GaNbO4 (space group P1), P1 order with 62% unlike pairs by HSE06 => calculated energy gap 3.59 eV
Ni8B3C (space group No. 89), (110) biaxial strain, ε = +1.2% by PBEsol => calculated energy gap 0.00 eV
HfPd2In (space group No. 123), (001) biaxial strain, ε = +1.6% by r2SCAN+SOC => calculated energy gap 0.00 eV; vs measured: unstrained HfPd2In (Heusler, Fm-3m): band gap 0 eV (a metal, no gap)
NiAlF6 (space group R-3) by HSE06 (remark: doubtful: the run may have ended in a false, metastable or unconverged electronic or spin state) => calculated energy gap 2.27 eV
In2Al4As5P (space group No. 156), at the lattice parameters of Ga2Al4As5P by HSE06 => calculated energy gap 1.67 eV
SnSeTe (space group No. 24) by GW (G₀W₀@r2SCAN) => calculated energy gap 2.12 eV
Hg3Ga3Se4Te2, 2D sheet by PBEsol+D3(BJ) => calculated energy gap 0.00 eV
α-lithium iodate, [0001] axis strained by +2%, remaining dimensions unchanged by HSE06@PBE => calculated energy gap 4.67 eV; vs measured: unstrained LiIO3 (P63): band gap 4.0 eV (298 K)
FeNi12Ag3 (space group No. 123) by HSE12s => calculated energy gap 0.00 eV
rutile vanadium dioxide (space group No. 136), up-up-down-down magnetic structure by MS-PBEl => calculated energy gap 0.00 eV; vs measured: VO2 (P21/c): band gap 0.6 eV
LaNiNb2O7F (space group No. 123) by PBEsol => calculated energy gap 0.00 eV
TiSn2 (space group No. 70), at the lattice parameters of MoSn2 by HSE06 => calculated energy gap 0.00 eV